Computed values

vacant Si site near the boundary between Si2N2O and a Si(001) substrate, 0.9 Å on the Si side of interface 1, site with 2 N and 2 Si bonded neighbours by TASK (remark: one site in one model; a nearby site is lower; a lower state of another sort isn't counted; includes a wider rearrangement of the stack; its rebonding leaves an atom further out short of a bond; not converged with the cell's size; the same calculation in HSE06 missed its lab check) -> ε(-2/-3) − E_VBM, Si 0.96 eV
Si vacancy–H complex near the Si3N4/Si(001) interface, 1.2 Å from interface 1 on the Si side by r2SCAN (remark: one site in one model; one charge is only metastable; the passivant doesn't stay bonded at the defect; includes a wider rearrangement of the stack; its rebonding leaves an atom further out short of a bond; its depth differs with its charge; the same calculation in HSE06 missed its lab check) -> ε(+1/-1) − E_VBM, Si -0.55 eV, ε(0/-1) − E_VBM, Si -1.15 eV
a Si vacancy near the interface of HfO2/SiO2 on Si(110), 0.6 Å into the Si from interface 4, the lower (110) face of Si against SiO2, at a site bonded to 1 O + 3 Si by HSE06 (remark: one site in one model; one charge is only metastable; the defect moves or rebonds away from this site; includes a wider rearrangement of the stack; this method missed its lab check) -> ε(0/-1) − E_VBM, Si 1.86 eV, energy from the 0/-1 defect level up to the conduction band minimum of silicon -0.73 eV, thermodynamic transition level ε(0/-1) relative to the valence band maximum of amorphous HfO2 4.44 eV, EC − Et (0/-1, a-HfO2) 1.11 eV, thermodynamic transition level ε(0/-1) relative to the valence band maximum of amorphous SiO2 5.45 eV, EC − Et (0/-1, a-SiO2) 2.02 eV
interstitial O near the interface of SiO2 on Si(110), 1.2 Å into the Si from interface 2, bonded to 2 Si at charge 0, bonded to 2 Si at charge -2 by HISS (remark: one site in one model; one charge is only metastable; its rebonding leaves an atom further out short of a bond; a charge may be bound only by the small cell; the same calculation in HSE06 missed its lab check) -> ε(0/-1) − E_VBM, Si 4.32 eV